DFT results

rhombohedral Rb$_{3}$AuSeS in R3c, rhombohedral
functional: r2SCAN meta-GGA
calculated minimum direct band gap: 2.496 eV

RbSiH3 in P21/m
functional: DFT (PBEsol)
calculated minimum direct band gap: 2.111 eV

monoclinic MgZnHg$_{4}$Se$_{4}$Te$_{2}$ in Cm, monoclinic, at a pressure of 8 GPa
functional: HISS
calculated minimum direct band gap: 1.467 eV

cubic perovskite LaAlO$_{3}$
functional: r2SCAN meta-GGA
calculated minimum direct band gap: 4.137 eV
observed: LaAlO3 (perovskite, R-3c): band gap = 5.6 eV

trigonal SrSn$_{2}$Te$_{3}$ in P-3m1, trigonal
functional: DFT (PBEsol)
calculated minimum direct band gap: 0.584 eV

monoclinic Sn$_{2}$Pb$_{3}$Se$_{6}$ in C2, monoclinic
functional: HSE03
calculated minimum direct band gap: 0.711 eV

SnGe5N8 in F-43m, -1.6% biaxial strain in the (001) plane
functional: HSE06 hybrid DFT
calculated minimum direct band gap: 3.259 eV

Cs2SnCl5I in I4mm, on the lattice of Cs2GeCl5I
functional: HSE06 hybrid DFT
calculated minimum direct band gap: 2.820 eV

rhombohedral GaNH$_{2}$ in R3m, rhombohedral
functional: TASK
calculated minimum direct band gap: 4.901 eV

orthorhombic InGa$_{3}$NP$_{2}$As in Pmm2, orthorhombic, +3% isotropic strain within the (001) plane
functional: GW (G₀W₀@r²SCAN)
calculated minimum direct band gap: 0.730 eV

trigonal CdBeSeTe in P3m1, trigonal
functional: DFT-LDA
calculated minimum direct band gap: 0.253 eV

NiAs-type BaO, +2.4% [1-100] uniaxial strain
functional: B3LYP
calculated minimum direct band gap: 4.244 eV
energy difference ΔE with respect to the unstrained lattice: 2.767 meV/atom
uniaxial stress (+ tensile, − compressive): 1.730 GPa
observed: unstrained BaO (NaCl type, Fm-3m): smallest direct gap = 3.98 eV (single crystal, 2 K, direct gap at X point)

Al2NP in R3m
functional: HSEsol
calculated minimum direct band gap: 0.253 eV

BaCu2O2 in I41/amd
functional: DD-RSH-CAM
calculated minimum direct band gap: 3.509 eV

rhombohedral KAg$_{2}$RhF$_{6}$ in R-3, rhombohedral, with the lattice vectors of RbAg$_{2}$RhF$_{6}$
functional: HSE06 hybrid DFT
calculated minimum direct band gap: 3.950 eV

hexagonal PF$_{5}$ in P6$_{3}$/mmc, hexagonal
functional: HSE06+D3
calculated minimum direct band gap: 10.02 eV